Calculated properties

Crystal; Symmetry; Method; Largest atomic moment [μB]; Magnetisation [T]; Lead of parallel spins over the best other order [meV per magnetic atom]
MoCrGaO₆; P4₂nm; r2SCAN+U; 2.37; 0.00; -4